First-principles data

We ran OFR2 on Li$_3$MgIr$_4$Zn$_4$ [Cm, monoclinic] (remark: doubtful: it includes the strain energy of another functional's geometry) and found that its enthalpy of formation is -0.2 eV per atom.